Calculated properties

Crystal; System; Method; Average distance between the defect O atom and 3 neighboring W atoms [Å]; Total magnetic moment (spin contribution) [μ_B]
2H-WSe2; O_Se, 2H polytype, at the measured lattice, charge 0, C3v symmetry; DFT-r2SCAN; 2.070; 0